DFT results

crystal & method & energy relative to the initial configuration [eV] \\
\hline
(001)-oriented silicon surface with 1 Al and 3 H as extra atoms (structure no. 885743) & PBEsol & -1.66 \\